the Rh(111)/wz-Al0.67Sc0.33N(0001)/Rh(111) heterostructure under short-circuit conditions (8 cation planes thick, ordered alloy with zigzag chains of the rarer cation, fcc Rh strained to fit the film, abrupt single-domain model, at the interface that the polarization points away from) was studied in r2SCAN+rVV10 (remark: not checked against measurements), where its number of contacts per unit area between film N and electrode Rh atoms equals 14.5 per nm², its minimum d(N–Rh) across the interface (film N, electrode Rh) equals 2.06 angstrom, its mean interfacial bond length between film N and electrode Rh equals 2.21 angstrom, its number of contacts per unit area between film Al and electrode Rh atoms equals 14.5 per nm², its minimum d(Al–Rh) across the interface (film Al, electrode Rh) equals 2.64 angstrom and its mean interfacial bond length between film Al and electrode Rh equals 2.89 angstrom.